With r2SCAN+U, we obtain for UIn2PbBr8 (space group P-1) an E$_{form}$ of -1.2 eV per atom. Calculations on monoclinic Na$_{2}$PaI$_{8}$ (space group C2/m) with r2SCAN+rVV10 yield an E$_{form}$ of -1.0 eV per atom. Calculations on triclinic Ba$_{7}$Nb$_{3}$O$_{15}$ (space group P1) with r2SCAN meta-GGA yield an E$_{form}$ of -3.0 eV per atom. Calculations on cubic ZrCu$_{3}$ (space group Fm-3m) with r2SCAN meta-GGA yield an E$_{form}$ of -0.1 eV per atom. Calculations on Cu2InVSe4 (space group Ama2) with r2SCAN meta-GGA yield an E$_{form}$ of -0.5 eV per atom. With r2SCAN+U+rVV10, we obtain for monoclinic Cu$_{2}$MnBr$_{6}$ (space group C2/c) an E$_{form}$ of -0.6 eV per atom. Calculations on tetragonal Ba$_{2}$ScPt$_{4}$Ga$_{3}$ (space group P-4m2) with r2SCAN meta-GGA yield an E$_{form}$ of -0.9 eV per atom. Calculations on rhombohedral Bi$_{5}$Al$_{3}$Br$_{12}$ (space group R-3c) with r2SCAN+rVV10 yield an E$_{form}$ of -0.9 eV per atom. With r2SCAN meta-GGA, we obtain for cubic Zr$_{4}$MoNi (space group F-43m) an E$_{form}$ of -0.2 eV per atom. With r2SCAN meta-GGA, we obtain for Ag4Au7Zn (space group P-1) an E$_{form}$ of 0.0 eV per atom. With r2SCAN meta-GGA, we obtain for tetragonal Ir$_{2}$FeGa (space group P4/mmm) an E$_{form}$ of -0.3 eV per atom. With r2SCAN+rVV10, we obtain for CsGdMnTe3 (space group Cmcm) an E$_{form}$ of -1.3 eV per atom. Calculations on monoclinic Na$_{2}$Al$_{2}$SeS$_{3}$ (space group C2) with r2SCAN meta-GGA yield an E$_{form}$ of -1.4 eV per atom. With r2SCAN+U, we obtain for Cs2UOBr5 (space group I4mm) an E$_{form}$ of -2.1 eV per atom. Calculations on rhombohedral copper disulfide (CuS$_{2}$) (space group R-3m) with r2SCAN meta-GGA yield an E$_{form}$ of -0.2 eV per atom. With r2SCAN+rVV10, we obtain for monoclinic C$_{7}$H$_{8}$N$_{2}$OS (space group P2$_{1}$/c) an E$_{form}$ of -0.1 eV per atom. With r2SCAN+U, we obtain for monoclinic YbMnSi$_{2}$O$_{7}$ (space group C2) an E$_{form}$ of -3.0 eV per atom. Calculations on Ca2Ni4ZnSn3 (space group P-4m2) with r2SCAN meta-GGA yield an E$_{form}$ of -0.4 eV per atom. Calculations on cubic RbNa$_{2}$Si$_{17}$ (space group Fd-3m) with r2SCAN meta-GGA yield an E$_{form}$ of 0.0 eV per atom. Calculations on NpTaO6 (space group C2/m) with r2SCAN meta-GGA yield an E$_{form}$ of -2.7 eV per atom. Calculations on trigonal BaGaBi (space group P3m1) with r2SCAN+rVV10 yield an E$_{form}$ of -0.7 eV per atom. Calculations on Fe3Co8Ga5 (space group R-3m) with r2SCAN meta-GGA yield an E$_{form}$ of -0.2 eV per atom. Calculations on orthorhombic Ru$_{3}$Ir (space group Pmmn) with r2SCAN meta-GGA yield an E$_{form}$ of -0.1 eV per atom. With r2SCAN+rVV10, we obtain for hexagonal RhIn$_{6}$Bi$_{2}$ (space group P-62m) an E$_{form}$ of -0.1 eV per atom.